PBEsol gives rutile TiO2 ((110) film at +3% biaxial strain, space group Ima2, the ideal rutile cell's axes a ≤ b) (remark: the same calculation in PBEsol on the r2SCAN+rVV10 structure missed its lab check) an ε∞ along a of 6.82, an ε∞ (E ∥ b) of 6.82 and a high-frequency dielectric constant along c of 8.21.